First-principles data

1. cyclo[C(CH2CH3)CH2CH2CH2CHCH]* on Mo(110): rev-vdW-DF2 shortest bond from adsorbate C to surface Mo 2.16 Å, shortest bond from adsorbate H to surface Mo 1.97 Å, longest C-C bond length within the adsorbate 1.53 Å, C-H bond length within the adsorbate 1.17 Å